Computed values

compound, case, functional, remark, result
a-Ga-Zn-O (cation ratio Ga:Zn = 1:5), "defect-free, quenched sample 6", LAK ΔSCF on r2SCAN geometries, such values missed their lab check; a learned potential made the glass, change in the mean binding-energy difference O 1s less Ga 2p (relative to crystalline β-Ga2O3) -0.20 eV; change in the mean binding-energy difference O 1s less Zn 2p (relative to crystalline ZnO) -0.40 eV
"amorphous multicomponent oxide with In, Ga and Zn cations in a mole ratio of 1:4:1", defect-free, LAK ΔSCF on r2SCAN geometries, such values missed their lab check; a learned potential made the glass, "change in the mean binding-energy difference O 1s less Ga 2p (relative to crystalline β-Ga2O3, mean over 8 quenched samples) -0.15 eV; change in the mean binding-energy difference O 1s less Ga 2p (relative to crystalline β-Ga2O3, lowest of 8 quenched samples) -0.23 eV; change in the mean binding-energy difference O 1s less Ga 2p (relative to crystalline β-Ga2O3, highest of 8 quenched samples) -0.07 eV; scatter (1σ) of the change in the mean binding-energy difference O 1s less Ga 2p (over 8 quenched samples) 0.06 eV; change in the mean binding-energy difference O 1s less In 3d (relative to crystalline In2O3, mean over 8 quenched samples) 0.26 eV; change in the mean binding-energy difference O 1s less In 3d (relative to crystalline In2O3, lowest of 8 quenched samples) 0.11 eV"